DFT results

Formula	Space group	Theory	F_vib(50 K) [meV atom⁻¹]	F_vib(100 K) [meV atom⁻¹]	F_vib(200 K) [meV atom⁻¹]	F_vib(298 K) [meV atom⁻¹]	F_vib(600 K) [meV atom⁻¹]	F_vib(1000 K) [meV atom⁻¹]
Ru2VGa	Fm-3m	DFT (r2SCAN)	38	36	22	-2	-117	-329